Computed values

Cd1 Pb3 Se3 Te1 (R3m) by DFT-HSE06 -> computed electronic band gap 1.6 eV
Al1 Nb1 Ti1 (P63/mmc) by HISS -> computed electronic band gap 0.0 eV